Computed values

formula  space group  system  functional  remark  average electron effective mass [mₑ]
B3 N8 Ta3  Pm  -  PBE  -  1.18
Cs2Te3  Cmc21  +0.75% shear strain between [100] and [010]  PBE+D3(BJ)  -  0.45
Mo1 S4 W1  Cm  biaxially strained by -3.6% in the (100) plane  r2SCAN+D3(BJ)  doubtful  0.50
Bi2 S1 Te2  R3m  -  GLLB-SC  -  0.16
Mo1 Se4 Te4 W3  Pmm2  -1% [001] uniaxial strain  PBE+D3(BJ)  -  0.56
Ge1 O8 Ti3  R3m  biaxially strained by +3.6% in the (0001) plane  PBEsol  -  1.36
Al4 B1 N6 Sc1  P3m1  -  PBEsol  -  0.76
Al1 In1 N3 Y1  C2/m  -  PBEsol  -  0.19
Se1 Te1 W1  P-6m2  biaxially strained by -0.75% in the (0001) plane  PBE+D3(BJ)  -  0.38
S8 Sn3 Zr1  -  free-standing 2D crystal  PBEsol  -  0.35
O6 Pb1 Rb2 S1 Se1  R-3m  cell parameters taken from Rb2CdSeSO6  PBE  -  0.48
Al2 Bi1 O6 Sc1  P-3m1  -  PBEsol  -  0.43
Lu2 S4 Zn1  Fd-3m  -  PBE  -  0.22
MgZnSi2N4  Pc  +2.4% uniaxial strain along [010]  TPSS  -  0.32
Au6 Cd1 Se6 Zr1  R3  -  PBEsol  -  0.20
Bi1 O6 Pb2 Sc1  Fm-3m  -  LDA  -  0.41
Al4 As3 P1  P3m1  -  LDA  -  0.34
BaSrZr2O6  R3m  -  LDA  -  0.57
AlIn2Ga3N6  Cm  -  GLLB-SC  -  0.16
Br3 Cu2 Na1  Cmcm  -  r2SCAN  -  0.36
MgCd3ZnTe5  Cm  -2% biaxial strain in the (001) plane  PBEsol  -  0.09
Li2 Nb1 O6 Ta1  R3  +1.2% [0001]/[1-100] shear strain  PBE  doubtful  3.06
yttrium niobate  P-4m2  -  revPBE  doubtful  0.63
Ge2 N8 Si3 Sn1  Pm  under an applied pressure of 15 GPa  SCAN  -  0.44
AuBiSSe  R3m  at 3 GPa  PBEsol+D3  -  0.20
yttrium tantalate  P-4m2  -  LDA  doubtful  0.62
N2 O1 Zr2  P1  -4.5% [001] uniaxial strain  PBEsol  doubtful  0.86
zinc blende SiGe  F-43m  biaxially strained by +0.75% in the (001) plane  GLLB-SC  doubtful: the result may have an error that comes from the set-up or the analysis  0.29
InAlO3  R-3c  -  PBEsol  -  0.28
zirconia  P4_2/nmc  (100) in-plane biaxial strain of -4.5%, no out-of-plane cell relaxation  mBJ  -  0.95
Ca2PI  R-3m  -  PBE+D3  -  0.45
As1 Br6 Cs2 Rb1  Fm-3m  biaxially strained by +1.5% in the (001) plane  PBEsol  -  0.47